First-principles data

| Compound | Symmetry | Case | Functional | Remark | Result |
|---|---|---|---|---|---|
| PtSSe (Se-Pt-S from the bottom) on PtS2 bilayer in AbC BcA stacking | - | sites lettered from the bottom, anions in capitals, strained to a common lattice | rev-vdW-DF2 | not checked against measurements | computed band gap 1.01 eV |
| diamond cubic Si | Fd-3m | Ga on Si's site next to Ga on Si's site, net spin 0 μB at charge 0 and 1 μB at charge -1 | HSE06 | - | mass-weighted displacement ΔQ between the charge states (0/-1) 2.78 amu^½ Å; largest displacement of an atom between the charge states (0/-1) 0.23 Å |
| rearranged form of amorphous Al2O3 with OH, then modified (added HF: 7.2 per nm²) | - | recoil ejection of AlF2 from the surface, kick along the outward normal to the group AlF2 as a whole, which has 1 Al-O and 2 Al-F bonds to the surface and whose Al lies 1.99 Å below the highest atom, 1.11 nm² cell at 0 K, one trajectory after a recoil of 11.28 eV, the departing fragment being the kicked atoms with any ligands that hung on them, less any that have broken away | r²SCAN molecular dynamics | may be off, as the trajectory didn't conserve energy well; a learned potential made the glass | kinetic energy of the departing fragment along the normal (at 10.3 fs) 9.53 eV; kinetic energy of the departing fragment along the normal (at 19.3 fs) 7.28 eV; kinetic energy of the departing fragment along the normal (at 31.3 fs) 4.88 eV; kinetic energy of the departing fragment along the normal (at 46.3 fs) 2.98 eV; kinetic energy of the departing fragment along the normal (at 62.8 fs) 2.64 eV; kinetic energy of the departing fragment along the normal (at 82.3 fs) 1.85 eV |
| fluorinated wurtzite ZnO(10-10), with 11.9 F per nm² | - | ligand transfer F* + CF3COOH → CF3COO* + HF, which hands CF3COO to a top Zn atom (originally bonded to 4 F and 1 O), 1.34 nm² cell | transition-state theory on RPBE//r²SCAN+rVV10 | r2SCAN+rVV10 missed its lab check on barriers; a lower path may exist; the barrier may be largely the molecule's release from another site; the saddle may be that of another motion; the surface is metastable, as it has a lower form | log10 of the rate of crossing the barrier in s⁻¹ (from the gas at 1 Torr, per free site, 150 °C) -9.1; log10 of the rate of crossing the barrier in s⁻¹ (from the gas at 1 Torr, per free site, 250 °C) -7.4; log10 of the rate of crossing the barrier in s⁻¹ (from the gas at 1 Torr, per free site, 350 °C) -6.3 |
| amorphous phase of In-Ga-Zn-O with 1:4:1 cation stoichiometry | - | O atom (bonded to 1 In, 1 Ga and 1 Zn; 1.52 Å from the defect) at interstitial H (charge +1; as a hydroxyl; nearest metals Ga at 2.3 Å, In at 2.5 Å, In at 2.5 Å, Ga at 2.6 Å and Ga at 2.8 Å) | LAK on r²SCAN geometries | such values missed their lab check; a learned potential made the glass | quadrupole coupling C_Q of ¹⁷O 3.18 MHz |
| short-circuited Ag(001)/PbZr0.5Ti0.5O3(001)/Ag(001) capacitor with a tetragonal P4mm film | - | 16 cation planes thick, ending in (Zr,Ti)O2 below and PbO above, ordered alloy, fcc Ag strained to fit the film, single domain, polarized away from the top interface, planes counted from the interface that the polarization points away from | r²SCAN+rVV10 | not checked against measurements; an interface reacted | out-of-plane polar cation-anion offset in cation plane 13 0.41 Å; out-of-plane polar cation-anion offset in cation plane 14 0.31 Å; out-of-plane polar cation-anion offset in cation plane 15 0.38 Å; out-of-plane polar cation-anion offset in cation plane 16 0.36 Å |
| β-Si3N4(0001) with 6.0 NH2 and 6.0 NH per nm², after adding 5.3 HCl per nm² | - | one impact of a neutral 50 eV Ar atom, incident along the normal, aimed at a point 0.1 Å from the highest Si atom, on a line that passes 1.22 Å from H 4.1 Å above the top and 0.33 Å from H 3.1 Å above the top, slab at 0 K, depths below the host's highest atom, negative above it | r²SCAN molecular dynamics | the total energy wasn't well conserved; one trajectory, not a mean | gain in potential energy (at 24.3 fs) 7.99 eV; gain in potential energy (at 30.1 fs) 6.03 eV; gain in potential energy (at 63.2 fs) 19.39 eV; gain in potential energy (at 150.1 fs) 23.76 eV; gain in potential energy (at 273 fs) 15.71 eV; gain in potential energy (at 379.4 fs) 14.08 eV |
| hydroxylated monoclinic HfO2(-111), with 2.3 terminal OH and 2.3 bridging OH per nm² | - | reaction O-H* + Ni(iPr-amd)2 → O-Ni(iPr-amd)* + HiPr-amd (first ligand exchange; iPr-amd = N,N'-diisopropylacetamidinato), 1.31 nm² cell | r²SCAN+rVV10 | not checked against measurements | reaction energy (from the separated reactants to the separated products) -1.25 eV; reaction energy (from the separated reactants to the separated products, at the best site found) -1.40 eV; reaction energy (from the separated reactants to the adsorbed products, before desorption) -1.91 eV; desorption energy of the gaseous product 0.65 eV |